First-principles data

Q: What does GGA-PBEsol give for tetragonal CrAl$_3$ in No. 139 (uniaxial [001] strain of +2%, laterally clamped) (remark: not the ground state)?
A: The energy relative to the unstrained cell is 3.599 meV/atom and the uniaxial stress, positive in tension is 4.148 GPa.

Task: estimate the HSE03 result for Ni5GaP in P4/mmm (+2% biaxial strain in the (100) plane).
Answer: theoretical band gap 0.00 eV

Q: What does OFR2 give for tetragonal Au$_2$In$_4$Sb in No. 107 (remark: doubtful: it includes the strain energy of another functional's geometry)?
A: The formation energy is -0.02 eV/atom.

Q: What does r²SCAN give for rhombohedral TaS$_2$H in No. 160 (remark: doubtful: it includes the strain energy of another functional's geometry)?
A: The formation energy is -1.01 eV/atom.

Task: estimate the PBEsol+D3 result for orthorhombic Cu$_2$CdSiSe$_4$ in No. 40.
Answer: theoretical band gap 0.00 eV

Task: estimate the r²SCAN+D3(BJ) result for monoclinic AlNbO4 in C2/m (+1.5% uniaxial strain along [010]).
Answer: energy relative to the unstrained cell 2.320 meV/atom and uniaxial stress, positive in tension 4.218 GPa

Q: What does GGA-PBEsol give for triclinic Y$_3$CuO$_6$ in No. 2?
A: The elastic Debye temperature is 490.0 K.

Q: What does r²SCAN+D3(BJ) give for RbAlS2 in Immm?
A: The hole mass (harmonic mean over directions) is 1.393 m_e and the median energy of the optical transitions is 7.772 eV.

Q: What does r²SCAN give for rhombohedral ordered In$_{0.8}$Al$_{0.2}$P$_{0.8}$As$_{0.2}$ in No. 160?
A: The volume is 25.1 Å³/atom.

Q: What does LDA give for orthorhombic tribromofluoromethane in No. 62?
A: The volume is 21.0 Å³/atom.

Q: What does GGA-PBEsol give for tetragonal BaPd$_2$Si$_2$ in No. 129?
A: The formation energy is -0.70 eV/atom.

Task: estimate the r²SCAN result for stannite copper zinc germanium selenide (P = 0.5 GPa).
Answer: lattice constant a 5.567 Å, lattice constant c 11.17 Å, density 5.575 g/cm³, mean distance to the nearest neighbour 2.400 Å, shortest distance from Cu to its first shell of neighbours 2.387 Å and longest distance from Cu to its first shell of neighbours 2.387 Å
Experimentally, Cu2ZnGeSe4 (I-42m) at ambient pressure has a = 5.606 Å (reported as stannite, Cu/Zn disorder likely, X-ray diffraction). Experimentally, Cu2ZnGeSe4 (stannite, I-42m) at ambient pressure has a density of 5.52 g/cm³ (X-ray).